Q: What does DFT-PBEsol give for TaMn4Au [F-43m]?
A: The magnetic moment is 0.3 μ_B/atom.

Task: estimate the v2-sregTM result for Ni3Pd2PtCo4 [P4mm, tetragonal].
Answer: magnetic moment 1.0 μ_B/atom

Q: What does WC give for PuZn2 [Fd-3m]?
A: The magnetic moment is 1.8 μ_B/atom.

Q: What does hybrid DFT (HSE06) give for NdRbS2 [R-3m, rhombohedral] ([0001], [11-20] shear strain component = +1.5%)?
A: The magnetic moment is 0.8 μ_B/atom.